Computed values

formula  space group  system  theory  remark  result
low quartz (silicon dioxide)  -  pair made of a P substitutional on Si and H at an interstitial site (P_Si–Hᵢ), charge -1, spin 1/2, about C1 symmetry, nucleus: Si with 4 O at 1.59 to 1.63 Å, 2.96 Å from the atom with the most spin  r²SCAN on HSE06 geometries  this charge is never the stable one  Voronoi atomic spin population ρ 0.002 electrons
3C-silicon carbide  F4̄3m, #216  carbon–silicon divacancy (VC–VSi), 3C polytype, charge -1, spin 1/2, about Cs symmetry, nucleus: Si with 4 C at 1.88 to 1.89 Å, 4.63 Å from the atom with the most spin, mean of 2 alike  HSE06  -  Voronoi atomic spin population ρ 0.006 electrons; atomic s spin population ρs (PAW sphere) 0.001 electrons; p-orbital spin population in the atom's PAW sphere 0.003 electrons; d-projected spin magnetization within the atom's PAW sphere 0.001 electrons
monoclinic HfO2  P21/c  Fe on Hf's site, charge +2, spin 3, about C1 symmetry, nucleus: Fe with 6 O at 1.80 to 2.21 Å, part of the defect and with the most spin  DD-PBE0 on HSE06 geometries  a lower, rearranged state exists  Voronoi atomic spin population ρ 3.577 electrons
c-silicon  -  Au at an interstitial site (Auᵢ), charge 0, spin 1/2, about Td symmetry, nucleus: Si with 4 Si at 2.34 to 2.44 Å and 1 Au at 2.49 Å, 2.49 Å from the atom with the most spin, mean of 4 alike  PBEsol on HSE06 geometries  this charge is never the stable one; probably depends on the cell's size  Voronoi atomic spin population ρ 0.021 electrons
β-silicon nitride  -  Ge substitutional on N (GeN), charge 0, spin 1/2, on the N site with 3 Si at a mean 1.73 Å, about C3h symmetry, nucleus: Si with 4 N at 1.74 to 1.76 Å, 3.37 Å from the atom with the most spin, mean of 6 alike  PBEsol on HSE06 geometries  this charge is never the stable one  Voronoi atomic spin population ρ 0.004 electrons
sapphire (aluminium oxide)  -  pair made of a C substitutional on O and a N substitutional on O (CO–NO), charge 0, spin 1/2, about C1 symmetry, nucleus: C with 1 N at 1.54 Å and 3 Al at 1.94 to 2.04 Å, part of the defect and with the most spin  r²SCAN on HSE06 geometries  -  Voronoi atomic spin population ρ 0.624 electrons
zinc-blende InP  F-43m  vacancy of P, charge +2, spin 1/2, about C3v symmetry, nucleus: In with 4 P at 2.55 to 2.59 Å, 3.99 Å from the atom with the most spin, mean of 3 alike  r²SCAN on HSE06 geometries  this charge is never the stable one  Voronoi atomic spin population ρ 0.004 electrons
wurtzite zinc(II) oxide  -  pair made of a Cu substitutional on Zn and a F substitutional on O (CuZn–FO), charge +1, spin 1/2, about Cs symmetry, nucleus: Cu with 3 O at 1.87 to 1.90 Å, part of the defect and with the most spin  PBEsol on HSE06 geometries  -  Voronoi atomic spin population ρ 0.551 electrons